We ran r²SCAN on K₃NaO₈Ru₂ [C2/c] and found that its mean Bader basin volume (K) is 19.2 Å³, its mean Bader basin volume (Na) is 8.2 Å³, its mean Bader basin volume (Ru) is 12.4 Å³ and its mean Bader basin volume (O) is 17.6 Å³.
When Al₅Ni₂ [C2/c] is calculated with r²SCAN, the mean Bader basin volume (Ni) is 27.9 Å³ and the mean Bader basin volume (Al) is 8.6 Å³.
When Zr4MnFe3 [P4/mmm] is calculated with r²SCAN, the mean Bader basin volume (Zr) is 15.3 Å³, the mean Bader basin volume (Mn) is 19.8 Å³ and the mean Bader basin volume (Fe) is 18.6 Å³.
When HfTi2AlC [P4/mmm] is calculated with r²SCAN, the mean Bader basin volume (Hf) is 15.7 Å³, the mean Bader basin volume (Ti) is 11.6 Å³, the mean Bader basin volume (Al) is 24.8 Å³ and the mean Bader basin volume (C) is 14.1 Å³.
When O₆SSr₃ [Cmc2₁] is calculated with r²SCAN, the mean Bader basin volume (Sr) is 19.2 Å³, the mean Bader basin volume (S) is 3.7 Å³ and the mean Bader basin volume (O) is 18.1 Å³.
When AgLuO₂ [P6₃/mmc] is calculated with r²SCAN, the mean Bader basin volume (Ag) is 22.5 Å³, the mean Bader basin volume (Lu) is 12.0 Å³ and the mean Bader basin volume (O) is 14.0 Å³.
We ran r2SCAN+rVV10 on GaBi [P4/nmm] and found that its mean Bader basin volume (Ga) is 21.1 Å³ and its mean Bader basin volume (Bi) is 34.3 Å³.
We ran r2SCAN+U on CaCrF₆Li [P-31c] and found that its mean Bader basin volume (Li) is 2.9 Å³, its mean Bader basin volume (Ca) is 12.0 Å³, its mean Bader basin volume (Cr) is 7.4 Å³ and its mean Bader basin volume (F) is 14.6 Å³.
We ran r2SCAN+rVV10 on C16H8BrClF3NO [P-1] and found that its mean Bader basin volume (F) is 15.0 Å³.
When HfNV [P4/nmm] is calculated with r²SCAN, the mean Bader basin volume (Hf) is 11.8 Å³, the mean Bader basin volume (V) is 13.8 Å³ and the mean Bader basin volume (N) is 11.6 Å³.
We ran r²SCAN on Fe₂GaTi [P4/mmm] and found that its mean Bader basin volume (Fe) is 13.9 Å³, its mean Bader basin volume (Ti) is 9.8 Å³ and its mean Bader basin volume (Ga) is 14.6 Å³.
We ran r²SCAN on B₂Co₂Y [I4/mmm] and found that its mean Bader basin volume (Y) is 13.9 Å³, its mean Bader basin volume (Co) is 11.4 Å³ and its mean Bader basin volume (B) is 11.1 Å³.